According to r2SCAN+rVV10, a loss peak (mostly the antisymmetric N-C stretch of CH2 bonded to C and N) in the infrared difference spectrum (after less before, reacting groups only, field normal to the surface, 20 cm-1 line width) of the step O-H* + O-SiH2(NEt2)* → (O)2SiH2* + HNEt2 (earlier: SiH2(NEt2)2 binds at O-H and loses NEt2 as HNEt2) on amorphous InGaZnO4 surface carrying 6.9 × 10¹⁴ OH/cm² (1.2 nm² cell) (remark: not checked against measurements; one small patch, and a learned potential made the glass; the product may have lower forms) has an IR intensity loss per cell (equivalent single line of the same peak height) of 16 km/mol.